Calculated properties

Formula; Symmetry; Case; Theory; Remark; Result
theta-Al₂O₃; No. 12; defect pair of a Si-for-Al substitution and a Mg-for-Al substitution, charge +1, spin 1/2, on the Al site with 4 O at a mean 1.77 Å and the Al site with 6 O at a mean 1.93 Å, about C1 symmetry, nucleus: O with 3 Al at 1.77 to 1.88 Å, 2.6 Å from the atom with the most spin; HSE06 hybrid DFT; HSE06, which gave the structure, may spread the hole too far; "principal ¹⁷O hyperfine value (smallest in size) -1.33 MHz; principal ¹⁷O hyperfine value (middle in size) -1.55 MHz; principal ¹⁷O hyperfine value (largest in size) -37.9 MHz; core-polarization part of the isotropic ¹⁷O hyperfine coupling 9.83 MHz"
protonolysis reaction SiF₄(g) + CH₃C(O)OH(g) → SiF₃OC(CH₃)(O)(g) + HF(g); -; -; transition-state theory with Eckart tunneling on CCSD(T)//ωB97X-D3(BJ); "the same calculation in ωB97M-V missed its lab check on rates; part of the path wasn't followed, so the barrier may be higher"; "log10 of the rate constant in cm³ molecule⁻¹ s⁻¹ (100 °C, high-pressure limit) -21.3; log10 of the rate constant in cm³ molecule⁻¹ s⁻¹ (200 °C, high-pressure limit) -19.8; log10 of the rate constant in cm³ molecule⁻¹ s⁻¹ (300 °C, high-pressure limit) -18.8; log10 of the rate constant in cm³ molecule⁻¹ s⁻¹ (400 °C, high-pressure limit) -18.1"
rock-salt-structured CaO with Ca-site Mg substitution (2 in 16 f.u.); -; one quasi-random cell, stress-free, space group Fmmm, pseudocubic axes a ≤ b ≤ c, single domain at 0 K and fixed strain; DFT (PBEsol); not checked against measurements; "permittivity between fields of ±1 MV/cm (along c) 18.1; polarization induced by 1 MV/cm (along c) 1.51 μC/cm²; energy density stored at 1 MV/cm (along c) 0.76 J/cm³"
(EtCp)Rh(CO)2 + CH₃SH gas-phase protolysis to Rh(CH₃S)(CO)₂ + EtCpH; -; EtCpH: 1-ethylcyclopentadiene; transition-state theory with Eckart tunneling on PBE0-D3(BJ)//ωB97X-D3(BJ); "the same calculation in ωB97M-V missed its lab check on rates; part of the path wasn't followed, so the barrier may be higher"; "log10 of the rate constant in cm³ molecule⁻¹ s⁻¹ (100 °C, high-pressure limit) -23.2; log10 of the rate constant in cm³ molecule⁻¹ s⁻¹ (200 °C, high-pressure limit) -20.9; log10 of the rate constant in cm³ molecule⁻¹ s⁻¹ (300 °C, high-pressure limit) -19.8; log10 of the rate constant in cm³ molecule⁻¹ s⁻¹ (400 °C, high-pressure limit) -19.0"
InGaZnO4; P2/m; Li on Zn's site next to a vacancy of In, with its cations ordered, on the In site with 6 O neighbours at a mean 2.19 Å, net spin 1 μB at charge -1 and 2 μB at charge -2, in a metastable form at charge -1; HISS + one-dimensional multiphonon theory with HSE06 coupling; "may be a broken-symmetry spin state; one charge is never the lowest (negative U); the carrier's state changes on the way, so the curve is extrapolated; the carrier changes its orbital on the way; from an extrapolated curve; such values missed their lab check badly, and real capture can be far faster"; direct multiphonon capture cross-section at 300 K (electron capture at charge -1) 2e-20 cm²
orthorhombic RhSi; No. 62; Nb diffusing by the vacancy mechanism, Rh-site species + V_Rh pair, cell setting with b < a < c; r2SCAN meta-GGA; "not checked against measurements; an upper bound; activation energies built on it missed their lab check"; "migration barrier (along [010]) 2.83 eV; upper bound on the migration barrier (in all three dimensions) 3.06 eV; top of the highest hop in which the guest moves (above the lowest guest-vacancy pair) 1.84 eV"
orthorhombic MoN; No. 62; La diffusing by the vacancy mechanism, substituting for Mo, with an Mo vacancy partner, cell setting b < c < a, rich conditions bounded by the elemental phases or by spontaneous vacancy formation, other compounds neglected; r2SCAN meta-GGA; "this method missed its lab check; the perfect host can distort, which makes this less sure; a structure wasn't relaxed in its final electronic state; diffusion in real samples may be far faster"; "activation energy of diffusion with equilibrium vacancies (Mo-rich) 2.61 eV; activation energy of diffusion with equilibrium vacancies (N-rich) 1.58 eV"
cleavage of the Si-N bond in SiF₃-N(SiH₃)₂ (Si3N4 cluster model) by aqueous HF in the presence of H₃PO₄; -; 3 more waters included explicitly, 1 mol dm⁻³ etchant with its components already associated, proceeds associatively; r²SCAN-D4/SMD//B3LYP-D4; "this method missed its lab check; another of the molecules may react from a side branch more easily; ωB97M-V's Si-N barriers are far below those from measured etch rates"; "Gibbs energy barrier at 25 °C (largest rise from the reactants or any minimum reached first) 30.4 kJ/mol; log10 of the Eyring rate per bond in s⁻¹ (25 °C, 1 mol/L of preassociated etchant) 7.5"
amorphous InGaZnO_x (In/Ga/Zn molar ratio 3/2/1); -; "O atom (bonded to 2 In, 1 Ga and 1 Zn; to 1 In, 1 Ga and 1 Zn without the defect; 2.49 Å from the defect) at interstitial H (charge -1; as H on metal; nearest metals In at 1.8 Å, Ga at 2.4 Å, Ga at 2.9 Å, In at 2.9 Å and Zn at 3.0 Å)"; r2SCAN meta-GGA; "not checked against measurements; a learned potential made the glass; usually not the lowest form at this charge; without the cell's charged background, about 0.2 eV higher per unit of positive charge; with the core hole its sign may differ"; "initial-state O 1s binding-energy shift (relative to its element's mean in the defect-free film) -0.20 eV; initial-state O 1s binding-energy shift (relative to the same atom without the defect) -0.30 eV"
a 3-atom Au cluster on monolayer 1T-PtSe2; -; lowest form found, unreacted with the surface; r²SCAN+rVV10; this method missed its lab check; "binding energy per atom against isolated adatoms (positive if bound) 0.74 eV; energy to detach one atom as an isolated adatom 1.28 eV; energy per atom relative to the bulk metal 1.53 eV; binding energy per atom against free atoms (positive if bound) 2.29 eV"
amorphous In-Ga-Zn oxide (In:Ga:Zn = 3:1:1); -; O atom (bonded to 1 In, 2 Ga and 1 Zn at 1.90 to 2.31 Å), defect-free, quenched sample 6; HSE06 on r²SCAN geometries; "such values missed their lab check; a learned potential made the glass"; quadrupole coupling C_Q of ¹⁷O 3.54 MHz
amorphous indium-zinc oxide (1:2 In:Zn); -; O atom (bonded to 2 In and 3 Zn at 1.99 to 2.29 Å), defect-free, melt-quenched sample 4; r2SCAN meta-GGA; "such values missed their lab check; a learned potential made the glass"; "quadrupole coupling C_Q of ¹⁷O -2.53 MHz; field-gradient asymmetry η 0.68"